[PBE] Ca₅Sn₃ (I4/mcm, tetragonal): magnetic moment per atom = 0.00 μB/atom
[HSE06 with 15% exact exchange] SrCaPb (Pnma, orthorhombic), share: 15: HSE06 bandgap (15% HF exchange) = 0.51 eV